trigonal manganese pyroantimonate
functional: r²SCAN+U
calculated density: 5.89 g cm⁻³

NdAlGe2O7 (space group #14)
functional: r2SCAN meta-GGA
energy separation ΔE to the next valence band: 0.00 eV

AuSc6Se5 (space group #12)
functional: r2SCAN meta-GGA
average QTAIM charge of Au: -2.26 e
average QTAIM charge of Sc: 1.62 e
average QTAIM charge of Se: -1.50 e

ZnInON (space group #29)
functional: r2SCAN meta-GGA
shortest Zn–N distance: 1.97 Å
shortest Zn–O distance: 2.01 Å
shortest In–N distance: 2.13 Å

Y2Ir4ZnSn3 (space group #115)
functional: r2SCAN meta-GGA
average imaginary part of the interband relative permittivity (800–2500 nm): 30

La2NiP (space group #63)
functional: r²SCAN+rVV10
plasma frequency: 2.68 eV
v_F,rms: 3.56 ×10⁵ m/s
ρ_0λ product: 26.0 ×10⁻¹⁶ Ω m²
lowest plasma frequency ω_p: 0.96 eV
highest plasma frequency ω_p in any direction: 3.61 eV
ρ × λ (best axis): 14.7 ×10⁻¹⁶ Ω m²

La3Mg3In8 (space group #71)
functional: r2SCAN meta-GGA
plasma frequency: 2.96 eV
v_F,rms: 5.01 ×10⁵ m/s
ρ_0λ product: 30.2 ×10⁻¹⁶ Ω m²
lowest plasma frequency ω_p: 2.44 eV
highest plasma frequency ω_p in any direction: 3.41 eV
ρ × λ (best axis): 23.8 ×10⁻¹⁶ Ω m²

Ca2Zn3Ga4Ge (space group P-4m2)
functional: r2SCAN meta-GGA
average volume of calcium atoms by Bader partitioning: 14.5 Å^3
average volume of zinc atoms by Bader partitioning: 18.6 Å^3
average volume of gallium atoms by Bader partitioning: 20.8 Å^3
average volume of germanium atoms by Bader partitioning: 22.8 Å^3

CaCrO(AsO4) (space group #19)
functional: r²SCAN+U
ΔE_hull: 68 meV per atom
calculated density: 4.28 g cm⁻³

FeCoGaAl (space group #119)
functional: r2SCAN meta-GGA
principal EFG component V_zz at the Fe site: -2.87 ×10²¹ V/m²
η_Q(Fe): 0.00
principal EFG component V_zz at the Co site: 4.01 ×10²¹ V/m²
η_Q(Co): 0.00
size of the Co NMR quadrupolar coupling C_Q: 40.7 MHz
highest pure quadrupole resonance frequency of cobalt: 8.73 MHz

C10H5FO3 (space group #2)
functional: r²SCAN+rVV10
average electron effective mass: 2.10 m_0

HfVGe (space group #139)
functional: r2SCAN meta-GGA
formation energy: -0.69 eV atom⁻¹

LiV2B6 (space group #191)
functional: r2SCAN meta-GGA
plasma frequency: 4.20 eV
v_F,rms: 4.28 ×10⁵ m/s
ρ_0λ product: 12.6 ×10⁻¹⁶ Ω m²
lowest plasma frequency ω_p: 2.96 eV
highest plasma frequency ω_p in any direction: 4.70 eV
ρ × λ (best axis): 10.3 ×10⁻¹⁶ Ω m²

NaPuH2Br8 (space group P-1)
functional: r²SCAN+rVV10
principal EFG component V_zz at the Na site: -0.129 ×10²¹ V/m²
η_Q(Na): 0.69
size of the Na NMR quadrupolar coupling C_Q: 0.324 MHz
highest pure quadrupole resonance frequency of sodium: 0.174 MHz
principal EFG component V_zz at the H site: 1.77 ×10²¹ V/m²
η_Q(H): 0.02

CaMgBr4 (space group #10)
functional: HSE06 hybrid DFT
calculated bandgap: 5.24 eV

SnNb4Se8 (space group #12)
functional: r²SCAN+rVV10
calculated energy gap including spin-orbit interaction: 0.00 eV

Ni2Pd13 (space group #2)
functional: r2SCAN meta-GGA
G: 57.7 GPa
Young modulus: 156 GPa
Poisson ratio: 0.36
calculated density: 11.4 g cm⁻³
inverse volume compressibility: 181 GPa
universal anisotropy factor A_U: 0.87

Y4PdIn3 (space group P4/mmm)
functional: r2SCAN meta-GGA
average volume of yttrium atoms by Bader partitioning: 17.7 Å^3
average volume of palladium atoms by Bader partitioning: 28.4 Å^3
average volume of indium atoms by Bader partitioning: 34.2 Å^3

CaIn2HfO6 (space group #146)
functional: r2SCAN meta-GGA
formation energy: -2.69 eV atom⁻¹

Pd2Pt3Zn4 (space group #164)
functional: r2SCAN meta-GGA
R at λ = 450 nm: 50 %
R at λ = 550 nm: 59 %
R at λ = 633 nm: 64 %
R at λ = 650 nm: 65 %

ordered ScSb0.75As0.25 (space group #65)
functional: HSE06 hybrid DFT
calculated energy gap including spin-orbit interaction: 0.00 eV

ScMg5In6 (space group #71)
functional: r2SCAN meta-GGA
average QTAIM charge of Sc: 1.33 e
average QTAIM charge of Mg: 1.43 e
average QTAIM charge of In: -1.42 e

Pd2AgGa6 (space group #12)
functional: r2SCAN meta-GGA
elastic constant C46: 1.2 GPa

V2WMn (space group #123)
functional: r2SCAN meta-GGA
average QTAIM charge of V: 0.67 e
average QTAIM charge of W: -0.87 e
average QTAIM charge of Mn: -0.46 e

SrMnRuP2 (space group #119)
functional: r2SCAN meta-GGA
remark: metallic, and in good metals electrons carry most of the heat
bulk modulus divided by modulus of rigidity: 1.91
speed of sound (longitudinal): 4.96 km s⁻¹
sound velocity v_T (shear mode): 2.75 km s⁻¹
average sound speed v_avg: 3.07 km s⁻¹
θ_D: 347 K
glass limit of κ_lat: 0.84 W/m·K

YMn2B6 (space group #71)
functional: r2SCAN meta-GGA
closest B–B contact distance: 1.73 Å
shortest Mn–B distance: 2.09 Å
shortest Y–B distance: 2.77 Å

LiMg2ScSe4 (space group #10)
functional: r2SCAN meta-GGA
average electron effective mass: 0.70 m_0

MnV5(PO4)6 (space group #1)
functional: r²SCAN+U
formation energy: -2.48 eV atom⁻¹

Ti2NbAs2 (space group #127)
functional: r2SCAN meta-GGA
average QTAIM charge of Ti: 1.25 e
average QTAIM charge of Nb: 0.47 e
average QTAIM charge of As: -1.49 e

Sr7Ir4O19 (space group #2)
functional: r2SCAN meta-GGA
conduction-band effective mass at 19° from [1−10]: 22 m_0
conduction-band effective mass at 12° from [111]: 26 m_0
conduction-band effective mass at 11° from [11−1]: 35 m_0

BaIrSb (space group #198)
functional: r²SCAN+rVV10
wavelength of the reflectance dip: 690 nm
dip reflectivity R_dip: 42 %

AgV3O8 (space group #11)
functional: r²SCAN shifted to the HSE06 gap
calculated absorption onset energy minus bandgap: 0.25 eV
threshold energy for direct absorption of 10 per micrometer: 3.35 eV
589 nm absorption coefficient due to k-conserving transitions: 0.00 per μm
ideal solar cell efficiency η (thickness L = 0.5 μm, direct absorption): 14.7 %